Computed values

gaseous LaH3, name: lanthanum trihydride by G0W0@ωB97X-D3(BJ)//ωB97X-D3(BJ) (remark: not checked against measurements) => ionisation energy of occupied level 1, counted from the highest, degenerate levels grouped 9.0 eV, ionisation energy of occupied level 2, counted from the highest, degenerate levels grouped 9.5 eV, ionisation energy of occupied level 3, counted from the highest, degenerate levels grouped 26.2 eV
gaseous CrOF4, name: tetrafluorooxochromium by G0W0@ωB97X-D3(BJ)//ωB97X-D3(BJ) (remark: not checked against measurements) => ionisation energy of occupied level 1, counted from the highest, degenerate levels grouped 14.4 eV, ionisation energy of occupied level 2, counted from the highest, degenerate levels grouped 14.8 eV, ionisation energy of occupied level 3, counted from the highest, degenerate levels grouped 15.3 eV, ionisation energy of occupied level 4, counted from the highest, degenerate levels grouped 16.4 eV, ionisation energy of occupied level 5, counted from the highest, degenerate levels grouped 17.0 eV, ionisation energy of occupied level 6, counted from the highest, degenerate levels grouped 17.9 eV
gaseous Al(NEt2)3, name: tris(diethylamido)aluminium by G0W0@ωB97X-D3(BJ)//ωB97X-D3(BJ) => ionisation energy of occupied level 1, counted from the highest, degenerate levels grouped 7.9 eV
gaseous Fe(acac)3, name: tris(acetylacetonato)iron by G0W0@ωB97X-D3(BJ)//ωB97X-D3(BJ) (remark: not checked against measurements) => ionisation energy of occupied level 1, counted from the highest, degenerate levels grouped 8.4 eV, ionisation energy of occupied level 2, counted from the highest, degenerate levels grouped 8.9 eV, ionisation energy of occupied level 3, counted from the highest, degenerate levels grouped 9.2 eV, ionisation energy of occupied level 4, counted from the highest, degenerate levels grouped 9.7 eV, ionisation energy of occupied level 5, counted from the highest, degenerate levels grouped 10.6 eV, ionisation energy of occupied level 6, counted from the highest, degenerate levels grouped 10.9 eV
gaseous ZrCl4(NHMe2), name: tetrachloro(dimethylamine)zirconium by G0W0@ωB97X-D3(BJ)//ωB97X-D3(BJ) (remark: not checked against measurements) => ionisation energy of occupied level 1, counted from the highest, degenerate levels grouped 11.1 eV, ionisation energy of occupied level 2, counted from the highest, degenerate levels grouped 11.2 eV, ionisation energy of occupied level 3, counted from the highest, degenerate levels grouped 11.6 eV, ionisation energy of occupied level 4, counted from the highest, degenerate levels grouped 12.1 eV, ionisation energy of occupied level 5, counted from the highest, degenerate levels grouped 12.4 eV, ionisation energy of occupied level 6, counted from the highest, degenerate levels grouped 12.9 eV
gaseous As(OEt), name: ethoxoarsenic by G0W0@ωB97X-D3(BJ)//ωB97X-D3(BJ) (remark: not checked against measurements) => ionisation energy of occupied level 1, counted from the highest, degenerate levels grouped 8.3 eV, ionisation energy of occupied level 2, counted from the highest, degenerate levels grouped 8.8 eV, ionisation energy of occupied level 3, counted from the highest, degenerate levels grouped 11.0 eV, ionisation energy of occupied level 4, counted from the highest, degenerate levels grouped 11.3 eV, ionisation energy of occupied level 5, counted from the highest, degenerate levels grouped 11.7 eV, ionisation energy of occupied level 6, counted from the highest, degenerate levels grouped 11.7 eV
gaseous 1,3-C4F6, name: hexafluoro-1,3-butadiene by G0W0@ωB97X-D3(BJ)//ωB97X-D3(BJ) => ionisation energy of occupied level 1, counted from the highest, degenerate levels grouped 10.2 eV, ionisation energy of occupied level 2, counted from the highest, degenerate levels grouped 11.4 eV, ionisation energy of occupied level 3, counted from the highest, degenerate levels grouped 14.7 eV, ionisation energy of occupied level 4, counted from the highest, degenerate levels grouped 16.0 eV, ionisation energy of occupied level 5, counted from the highest, degenerate levels grouped 16.5 eV, ionisation energy of occupied level 6, counted from the highest, degenerate levels grouped 16.9 eV
gaseous CoHCl2, name: dichlorohydridocobalt by G0W0@ωB97X-D3(BJ)//ωB97X-D3(BJ) (remark: not checked against measurements) => ionisation energy of occupied level 1, counted from the highest, degenerate levels grouped 10.8 eV, ionisation energy of occupied level 2, counted from the highest, degenerate levels grouped 11.3 eV, ionisation energy of occupied level 3, counted from the highest, degenerate levels grouped 11.5 eV, ionisation energy of occupied level 4, counted from the highest, degenerate levels grouped 11.9 eV, ionisation energy of occupied level 5, counted from the highest, degenerate levels grouped 12.0 eV, ionisation energy of occupied level 6, counted from the highest, degenerate levels grouped 12.2 eV
gaseous SiEt2Cl2, name: dichlorodiethylsilane by G0W0@ωB97X-D3(BJ)//ωB97X-D3(BJ) => ionisation energy of occupied level 1, counted from the highest, degenerate levels grouped 10.7 eV, ionisation energy of occupied level 2, counted from the highest, degenerate levels grouped 11.6 eV, ionisation energy of occupied level 3, counted from the highest, degenerate levels grouped 11.9 eV, ionisation energy of occupied level 4, counted from the highest, degenerate levels grouped 12.5 eV, ionisation energy of occupied level 5, counted from the highest, degenerate levels grouped 12.9 eV, ionisation energy of occupied level 6, counted from the highest, degenerate levels grouped 12.9 eV
gaseous AlF2Cl, name: chlorodifluoroaluminium by G0W0@ωB97X-D3(BJ)//ωB97X-D3(BJ) => ionisation energy of occupied level 1, counted from the highest, degenerate levels grouped 12.9 eV
gaseous Ni(PF3)4, name: tetrakis(trifluorophosphine)nickel by G0W0@ωB97X-D3(BJ)//ωB97X-D3(BJ) (remark: not checked against measurements) => ionisation energy of occupied level 1, counted from the highest, degenerate levels grouped 9.4 eV, ionisation energy of occupied level 2, counted from the highest, degenerate levels grouped 10.4 eV, ionisation energy of occupied level 3, counted from the highest, degenerate levels grouped 13.1 eV, ionisation energy of occupied level 4, counted from the highest, degenerate levels grouped 15.1 eV, ionisation energy of occupied level 5, counted from the highest, degenerate levels grouped 16.1 eV, ionisation energy of occupied level 6, counted from the highest, degenerate levels grouped 16.5 eV
gaseous Si(CF3), name: (trifluoromethyl)silicon by G0W0@ωB97X-D3(BJ)//ωB97X-D3(BJ) (remark: not checked against measurements) => ionisation energy of occupied level 1, counted from the highest, degenerate levels grouped 8.6 eV, ionisation energy of occupied level 2, counted from the highest, degenerate levels grouped 10.8 eV, ionisation energy of occupied level 3, counted from the highest, degenerate levels grouped 11.2 eV, ionisation energy of occupied level 4, counted from the highest, degenerate levels grouped 14.8 eV, ionisation energy of occupied level 5, counted from the highest, degenerate levels grouped 15.1 eV, ionisation energy of occupied level 6, counted from the highest, degenerate levels grouped 15.6 eV
gaseous SF2, name: sulfur difluoride by G0W0@ωB97X-D3(BJ)//ωB97X-D3(BJ) => ionisation energy of occupied level 1, counted from the highest, degenerate levels grouped 10.2 eV, ionisation energy of occupied level 2, counted from the highest, degenerate levels grouped 15.4 eV, ionisation energy of occupied level 3, counted from the highest, degenerate levels grouped 16.1 eV, ionisation energy of occupied level 4, counted from the highest, degenerate levels grouped 16.7 eV, ionisation energy of occupied level 5, counted from the highest, degenerate levels grouped 17.9 eV, ionisation energy of occupied level 6, counted from the highest, degenerate levels grouped 18.3 eV
gaseous SiH3(OMe), name: methoxysilane by G0W0@ωB97X-D3(BJ)//ωB97X-D3(BJ) => ionisation energy of occupied level 1, counted from the highest, degenerate levels grouped 11.0 eV, ionisation energy of occupied level 2, counted from the highest, degenerate levels grouped 11.8 eV, ionisation energy of occupied level 3, counted from the highest, degenerate levels grouped 13.0 eV, ionisation energy of occupied level 4, counted from the highest, degenerate levels grouped 13.0 eV, ionisation energy of occupied level 5, counted from the highest, degenerate levels grouped 15.6 eV, ionisation energy of occupied level 6, counted from the highest, degenerate levels grouped 16.0 eV
gaseous NiI2, name: nickel diiodide by G0W0@ωB97X-D3(BJ)//ωB97X-D3(BJ) (remark: not checked against measurements) => ionisation energy of occupied level 1, counted from the highest, degenerate levels grouped 10.0 eV, ionisation energy of occupied level 2, counted from the highest, degenerate levels grouped 10.1 eV, ionisation energy of occupied level 3, counted from the highest, degenerate levels grouped 10.2 eV, ionisation energy of occupied level 4, counted from the highest, degenerate levels grouped 10.5 eV, ionisation energy of occupied level 5, counted from the highest, degenerate levels grouped 11.0 eV, ionisation energy of occupied level 6, counted from the highest, degenerate levels grouped 11.4 eV
gaseous SnMe2(NH2)2, name: diamidodimethyltin by G0W0@ωB97X-D3(BJ)//ωB97X-D3(BJ) => ionisation energy of occupied level 1, counted from the highest, degenerate levels grouped 9.0 eV
gaseous AsO2H, name: hydridodioxoarsenic by G0W0@ωB97X-D3(BJ)//ωB97X-D3(BJ) => ionisation energy of occupied level 1, counted from the highest, degenerate levels grouped 12.1 eV, ionisation energy of occupied level 2, counted from the highest, degenerate levels grouped 14.1 eV, ionisation energy of occupied level 3, counted from the highest, degenerate levels grouped 14.5 eV, ionisation energy of occupied level 4, counted from the highest, degenerate levels grouped 15.7 eV
gaseous GaF2Br, name: bromodifluorogallium by G0W0@ωB97X-D3(BJ)//ωB97X-D3(BJ) => ionisation energy of occupied level 1, counted from the highest, degenerate levels grouped 12.0 eV
gaseous VOF2, name: difluorooxovanadium by G0W0@ωB97X-D3(BJ)//ωB97X-D3(BJ) (remark: not checked against measurements) => ionisation energy of occupied level 1, counted from the highest, degenerate levels grouped 10.9 eV, ionisation energy of occupied level 2, counted from the highest, degenerate levels grouped 13.5 eV, ionisation energy of occupied level 3, counted from the highest, degenerate levels grouped 14.1 eV, ionisation energy of occupied level 4, counted from the highest, degenerate levels grouped 14.2 eV, ionisation energy of occupied level 5, counted from the highest, degenerate levels grouped 15.4 eV, ionisation energy of occupied level 6, counted from the highest, degenerate levels grouped 15.8 eV
gaseous Sn(allyl)2, name: bis(allyl)tin by G0W0@ωB97X-D3(BJ)//ωB97X-D3(BJ) => ionisation energy of occupied level 1, counted from the highest, degenerate levels grouped 7.8 eV
gaseous ZrHCl3, name: trichlorohydridozirconium by G0W0@ωB97X-D3(BJ)//ωB97X-D3(BJ) (remark: not checked against measurements) => ionisation energy of occupied level 1, counted from the highest, degenerate levels grouped 11.6 eV, ionisation energy of occupied level 2, counted from the highest, degenerate levels grouped 12.2 eV, ionisation energy of occupied level 3, counted from the highest, degenerate levels grouped 12.5 eV, ionisation energy of occupied level 4, counted from the highest, degenerate levels grouped 12.9 eV, ionisation energy of occupied level 5, counted from the highest, degenerate levels grouped 13.6 eV, ionisation energy of occupied level 6, counted from the highest, degenerate levels grouped 24.9 eV
gaseous MoOCl(OEt), name: chloro(ethoxo)oxomolybdenum by G0W0@ωB97X-D3(BJ)//ωB97X-D3(BJ) (remark: not checked against measurements) => ionisation energy of occupied level 1, counted from the highest, degenerate levels grouped 8.6 eV, ionisation energy of occupied level 2, counted from the highest, degenerate levels grouped 9.2 eV, ionisation energy of occupied level 3, counted from the highest, degenerate levels grouped 11.3 eV, ionisation energy of occupied level 4, counted from the highest, degenerate levels grouped 11.6 eV, ionisation energy of occupied level 5, counted from the highest, degenerate levels grouped 11.7 eV, ionisation energy of occupied level 6, counted from the highest, degenerate levels grouped 12.4 eV
gaseous ZnMe(OAc), name: (acetato)(methyl)zinc by G0W0@ωB97X-D3(BJ)//ωB97X-D3(BJ) => ionisation energy of occupied level 1, counted from the highest, degenerate levels grouped 10.4 eV
gaseous RhH(chd), name: (1,3-cyclohexadiene)hydridorhodium by G0W0@ωB97X-D3(BJ)//ωB97X-D3(BJ) (remark: not checked against measurements) => ionisation energy of occupied level 1, counted from the highest, degenerate levels grouped 7.5 eV, ionisation energy of occupied level 2, counted from the highest, degenerate levels grouped 8.2 eV, ionisation energy of occupied level 3, counted from the highest, degenerate levels grouped 8.3 eV, ionisation energy of occupied level 4, counted from the highest, degenerate levels grouped 9.3 eV, ionisation energy of occupied level 5, counted from the highest, degenerate levels grouped 10.5 eV, ionisation energy of occupied level 6, counted from the highest, degenerate levels grouped 11.5 eV